[RPBE//rev-vdW-DF2] decomposition of surface-bound (CH3)2NNH2 to surface-bound CH3N(CH2)NH2 and H on Mo(110) with 3.6 coadsorbed PF3 per nm², A = 1.12 nm² (remark: any barrier to entering the layer is left out): ETS − E(gas-phase reactant) = 0.02 eV